First-principles data

V5Cu [P2/m] by DFT-r2SCAN => bulk modulus 187 GPa
Au5In3 [Cmcm], Zn substituting for In (7-fold site), 1 in 12 by vdW-DF-C09 => density of states within about 0.4 eV of the Fermi level 0.310 states/eV per atom
(100)-oriented orthorhombic Zn₂MgS₂Se surface [#44], 3.9 Å thin film by BEEF-vdW => ionization energy 6.37 eV
tetragonal FeMnSi₂ [#123], Si_Fe⁰ defect, 32 atoms/cell by DFT-r2SCAN (remark: doubtful: a missing or small moment may come from starting with too little spin, or none) => density of states within about 0.4 eV of the Fermi level 0.580 states/eV per atom